amorphous SiO2 with 4.1 OH per nm², band of the Si-O stretch of OH bonded to Hf and Si (mixed with the torsion of OH bonded to Si; 2 modes per cell) at the reacting site before the step O-H* + O-Hf(OH)3* → (O)2Hf(OH)2* + H2O (earlier: HfCl4 binds at O-H and loses Cl as HCl, then H2O replaces the grafted group's Cl with OH, releasing HCl (three times)), 1.5 nm² cell; GGA-PBEsol (remark: not checked against measurements; one small patch, and a learned potential made the glass; rough, from few k-points); in-plane infrared intensity I$_x$ + I$_y$ per cell 480 km/mol